DFT results

Formula	Space group	System	Method	Remark	Result
the reaction SiH2Cl2* → SiH2Cl* + Cl* on Si-terminated PtSi(011) (axes b < a < c) precovered with 6.3 Cl per nm²	-	1.58 nm² cell	r²SCAN+rVV10//rev-vdW-DF2	the same calculation in rev-vdW-DF2 missed its lab check on clean surfaces' barriers; the barrier may be too high, as the path starts above the reactants' lowest state; the surface itself rearranges; the layer rearranges into a higher form than its reference, and a lower one may exist	transition-state level on the energy profile, with the gas-phase reactant as zero 2.07 eV
single Hf adatom on the Ti(0001) surface	-	-	RPBE	the same calculation in r2SCAN+rVV10 missed its lab check on metal adatoms	E_ads (vs. isolated atom, negative = bound) -4.860 eV
gallium(III) nitride	-	lithium-aluminum pair (Li_Ga–Al_Ga), total magnetic moment 2 μB for q = 0 and 1 μB for q = -1	r2SCAN	from an extrapolated curve; such barriers missed their lab check, and real ones can be far lower	hole capture barrier Eb (classical, CCD, initial charge state q = -1) 0.00 eV; Marcus hole-capture barrier, q = -1 0.00 eV
molybdenum	Im3̄m	substrate-free layer, 1.18 nm thick, parallel to the (111) plane, number of atomic layers: 13, T: 300 K, transport axis: [12̄1]	RPBE on rescaled r²SCAN geometries	not checked against measurements	ballistic electrical conductance per unit width with a rigid +0.1 eV shift of the Fermi level 6.36 G₀/nm
aqueous complexation reaction [Ce(H₂O)₈]³⁺ + C₆H₈N₃O₂⁻ = [Ce(C₆H₈N₃O₂)(H₂O)₇]²⁺ + H₂O	-	ligand, in any protonation state: L-histidinate	r²SCAN-D4/SMD//B3LYP-D4 with no outer waters	the same calculation in ωB97M-V/SMD missed its lab check; the method's mean absolute error on like measurements is 10.1 log units; Ce's f orbital was held fixed, which can move it by several kJ/mol	log K for binding at 25 °C 11.1
the reaction NiCp2* → Ni(Cp)* + (Cp)* on Al-terminated Ni2Al3(10-11)	-	-	harmonic transition-state theory on r²SCAN+rVV10//rev-vdW-DF2	the same calculation in rev-vdW-DF2 missed its lab check on barriers; may include the slab's own magnetism; DFT didn't follow the whole path; the saddle is mainly another motion than the bond's breaking	log10(kf/s⁻¹) at 200 °C 3.4; log10(kf/s⁻¹) at 300 °C 5.1; log10(kf/s⁻¹) at 400 °C 6.3; log10 of the reverse rate constant in s⁻¹ at 300 °C, per site at unit coverages -23.8; log10 of the reaction probability per incident gas molecule at 300 °C -0.1
hydroxylated rutile SnO₂ (110) surface with terminal and bridging OH densities of 4.7 and 4.7 nm⁻² respectively	-	reaction OH* + AcOH → OAc* + H2O (surface group's replacement), in-plane supercell area 1.29 nm²	RPBE//r²SCAN+rVV10	not checked against measurements; sensitive to the slab's thickness	binding energy before reaction (negative if bound) -0.10 eV; energy of reaction between isolated reactants and isolated products 0.13 eV; reaction energy from separated reactants to adsorbed products, before desorption 0.39 eV; ΔE_des of the gaseous product -0.26 eV
monoclinic gallia	-	hafnium-beryllium pair (Hf_Ga–Be_Ga), charge +1, spin 1/2, on the Ga site with 4 O at a mean 1.84 Å and the Ga site with 6 O at a mean 2.00 Å, about C1 symmetry, nucleus: Ga with 4 O at 1.83 to 1.88 Å, 3.35 Å from the atom with the most spin	PBEsol on HSE06 geometries	-	⁶⁹Ga quadrupolar coupling constant CQ 20.9 MHz; site spin magnetisation (Voronoi-cell integration) 0.000 electrons
reconstructed clean C54-TiSi₂(001) after adsorption of 5.1 O per nm²	-	removal of one surface atom as Ti(g), 1.57 nm² slab cell	r²SCAN+rVV10	not checked against measurements; a rebuilt layer, which a real surface needn't reach; an upper bound	removal energy of the most easily removed site found, with surface species providing any ligands 6.78 eV
amorphous oxide of Ga and Zn in the atomic ratio 5:1	-	O atom (bonded to 2 Ga and 1 Zn; 3.00 Å from the defect) at interstitial H (charge -1; as H on metal; nearest metals Ga at 1.5 Å, Ga at 2.5 Å, Ga at 2.8 Å, Ga at 2.9 Å and Ga at 2.9 Å)	r2SCAN	such values missed their lab check; a learned potential made the glass; usually not the lowest form at this charge; includes a lasting rearrangement of the glass; the sign means little, as η is near 1	¹⁷O QCC (C_Q) 4.67 MHz; quadrupole asymmetry parameter η 0.94
zirconium mononitride	Fm3̄m	fully relaxed (111)[1̄1̄2] shear deformation	PBEsol	past the first instability in r2SCAN	shear stress (true) at 21% applied shear strain 27.5 GPa; shear stress (true) at 24.5% applied shear strain 27.8 GPa; shear stress (true) at 28% applied shear strain 27.0 GPa
P-3m1 hexagonal La₂O₃ (0001) film, free-standing, 6 cation layers	-	2×2 surface cell of 53 Å² with 1 Y on La sites in the second cation layer from the surface, unterminated, Miller indices referred to a 3.9 × 3.9 × 6.1 Å cell	LDA on r²SCAN+rVV10 geometries	the same calculation in r2SCAN+rVV10 missed its lab check	segregation energy ΔE_seg (zero for Y at the film centre, negative = more stable) -0.216 eV per Y